AlS (space group Pnnm) / LDA / mean electron effective mass: 0.94 electron masses
CsBrF₆ (space group R-3m) / r2SCAN (remark: doubtful) / mean electron effective mass: 1.94 electron masses
CdSc₂S₄ (space group R-3m) / HSE06+D3 / mean electron effective mass: 0.88 electron masses
Cs₂AuCuTe₂ (space group C2/m) / PBEsol / mean electron effective mass: 0.30 electron masses
BiPTe2S4 (space group P1), at 2 GPa / PBEsol (remark: doubtful: the cells may differ in a second way, such as a distortion that only some of them made, so their differences needn't come from the stated change) / mean electron effective mass: 0.63 electron masses
ZrSSe (space group P6₃mc), same cell size and shape as SnSSe / r²SCAN+rVV10 / mean electron effective mass: 0.71 electron masses
Ag₂TlNbO₄ (space group I-42m) / MS-PBEl / mean electron effective mass: 0.66 electron masses
LiSc₂BiO₆ (space group R3), (0001) plane strained biaxially by -1.5% / AM05 (remark: doubtful) / mean electron effective mass: 1.35 electron masses
C₂H₆N₁₀O₂ (space group P-1) / HSE06+D3 (remark: doubtful: two programs disagree under rVV10) / mean electron effective mass: 2.89 electron masses
KH₂PO₃S (space group Cm), (001) plane strained biaxially by +2% / PBEsol / mean electron effective mass: 0.45 electron masses
LiTaTe₂ (space group P6₃/mmc) / PBEsol / mean electron effective mass: 0.40 electron masses
CaV₂O₆ (space group C2/m), uniaxially strained by -1.5% along [010] / r2SCAN (remark: doubtful) / mean electron effective mass: 5.74 electron masses
NaLiGeTeO₆ (space group R3), (0001) plane strained biaxially by -1% / HSE06 / mean electron effective mass: 0.48 electron masses
LaBiAl₂O₆ (space group P-3m1) / PBEsol / mean electron effective mass: 0.46 electron masses
Ca₃GeSe₄ (space group P4/mmm) / GLLB-SC / mean electron effective mass: 0.19 electron masses
chalcopyrite CuAlTe₂, (001) plane strained biaxially by -3% / r2SCAN / mean electron effective mass: 0.37 electron masses
W₄SeTe₇ (space group Pm) / rev-vdW-DF2 (remark: doubtful) / mean electron effective mass: 0.46 electron masses
NaCu₂VS₄ (space group P-42m), uniaxially strained by -1.2% along [110] / PBEsol / mean electron effective mass: 2.76 electron masses
B3 BeS, (001) plane strained biaxially by -2% / TPSS / mean electron effective mass: 0.35 electron masses
Ca₂AgBiS₄ (space group P2/m) / AM05 (remark: doubtful) / mean electron effective mass: 0.32 electron masses
PdS₂Br₆ (space group P-1), under 8 GPa / rev-vdW-DF2 / mean electron effective mass: 0.34 electron masses
C₁₂H₁₂N₂Te₂ (space group P-1), under 8 GPa / r²SCAN+D3(BJ) / mean electron effective mass: 0.65 electron masses
Mg₂Cd₄Se₅S (space group P1), same cell size and shape as Mg₂Hg₄Se₅S / vdW-DF / mean electron effective mass: 0.13 electron masses
Sr2CdZnO2Te2 (space group P3m1) / SCAN+rVV10 / mean electron effective mass: 0.22 electron masses